Simulation summary

At the PBEsol level, AlP [P-6m2] shows a formation energy of -0.17 eV/atom. Experiment gives AlP (F-43m) a formation enthalpy of -166.5 kJ/mol (single crystal, 298 K). According to rev-vdW-DF2, Mn2Ge2Se3Te [Pm] has a formation energy of -0.16 eV/atom. According to PBEsol, 6R-calcium disilicide has a formation energy of -0.42 eV/atom. In experiments on CaSi2 (R-3m), the formation enthalpy is -151 kJ/mol (C12, 298 K). According to SevenNet-l3i5+D3(BJ) (machine-learned potential), orthorhombic BiKO6Zr2 [Amm2, No. 38] has a formation energy of -2.63 eV/atom.